Calculated properties

With GGA-PBEsol, we obtain for a two-dimensional structure of Sc3BiSe3Te3 an energy of formation of -1.10 eV per atom.

Calculations on CrMoCN (space group P3m1) (+2% biaxial strain in the (0001) plane) with r²SCAN yield a density of states at the Fermi level of 0.438 states/eV per atom, a mean Fermi velocity of 2.748 10⁵ m/s, a spin polarisation near the Fermi level of 10.95 % and a largest spin moment on one atom of 1.222 μB.

With PET-OMat-S (machine-learned potential), we obtain for Zr2NbWC4 (space group C2/m) (+1.2% uniaxial strain along [100]) an energy relative to the unstrained cell of 2.062 meV/atom and a uniaxial stress, positive in tension of 4.705 GPa.

With PET-OMAD-S (machine-learned potential), we obtain for B2NP (space group P-4m2) a bulk modulus of 224 GPa.

With GGA-PBEsol, we obtain for ThP2C (space group #166) (cell parameters taken from ThB2C) a theoretical band gap of 0.00 eV.

When SiO2 (P3221) is measured, the formation enthalpy is -910.94 kJ/mol (alpha quartz). Calculations on low quartz (silica) with vdW-DF yield an energy of formation of -2.72 eV per atom.

Calculations on Ge2SiN4 (space group #122) ((100) in-plane biaxial strain of -0.75%) with r²SCAN yield a lattice constant c of 6.565 Å, a density of 5.126 g/cm³, a mean distance to the nearest neighbour of 1.766 Å, a shortest distance from Si to its first shell of neighbours of 1.734 Å, a longest distance from Si to its first shell of neighbours of 1.737 Å and a strain normal to the (100) plane of 0.790 %.

Calculations on Li2HfN2 (space group P-3m1) with LDA yield a theoretical band gap of 1.79 eV.

With GGA-PBE, we obtain for Ti2MoCN2 (space group Imm2) an energy of formation of -1.10 eV per atom.

With revTPSS, we obtain for NbTaLiKO6 (space group #146) (remark: doubtful: it includes the strain energy of another functional's geometry) an energy of formation of -2.54 eV per atom.

With GGA-PBEsol, we obtain for ZrHfN2 (space group #187) (uniaxial [1-100] strain of -0.75%) a lattice constant a of 3.126 Å, a lattice constant c of 5.420 Å, a density of 10.73 g/cm³, a mean distance to the nearest neighbour of 2.246 Å, a shortest distance from N to its first shell of neighbours of 2.239 Å and a longest distance from N to its first shell of neighbours of 2.277 Å.

With PET-OMat-S (machine-learned potential), we obtain for Bi2FeAlO6 (space group R3) (remark: not the ground state) a volume of 12.1 Å³ per atom.

With PBE+U, we obtain for a two-dimensional structure of chromium oxybromide (both in-plane lattice constants changed by +3%) an ionization potential of 6.41 eV.

Experiment gives ZnTe (phase not stated) a hole mass of 0.6 m_e (300 K, zincblende and wurtzite not distinguished). Calculations on zinc telluride (space group #186) with GGA-PBEsol yield a hole mass (harmonic mean over directions) of 0.202 m_e.

Calculations on Zn2SeTe (space group P3m1) with LDA yield an energy of formation of -0.50 eV per atom.

With TPSS, we obtain for SnGe (space group #194) (remark: doubtful: it relaxed to a cell whose proportions differ from the given one's by over 8%) a density of states within about 0.2 eV of the Fermi level of 0.516 states/eV per atom, a mean Fermi velocity of 10.73 10⁵ m/s and an energy relative to the P2/c structure of 52.41 meV/atom.